First-principles data

| formula | symmetry | functional | bulk modulus B [GPa] |
|---|---|---|---|
| C$_{8}$H$_{24}$Cl$_{2}$CuN$_{4}$O$_{8}$ | P-1 | r²SCAN+rVV10 | 16 |
| NiMnAsO$_{6}$ | P-31c | r²SCAN+U | 172 |